Task: estimate the vdW-DF-C09 result for Si_{Ge}⁰ (site 3 of 4) in GeSi₂ [#8] (36-atom cell, Ge-rich) (remark: doubtful: it includes the strain energy of another functional's geometry).
Answer: defect formation energy -0.10 eV